Calculated properties

Calculations on C on Al's site in alpha-Al2O3 in R-3c (charge 0, spin 1/2, about C3 symmetry, nucleus: Al with 6 O at 1.86 to 1.96 Å, 5.72 Å from the atom with the most spin, mean of 3 alike) with PBEsol on HSE06 geometries (remark: the isotropic part lacks core polarization) yield an isotropic ²⁷Al hyperfine coupling a of 3.43 MHz and an axial ²⁷Al hyperfine coupling b (A∥ = a + 2b) of 0.25 MHz.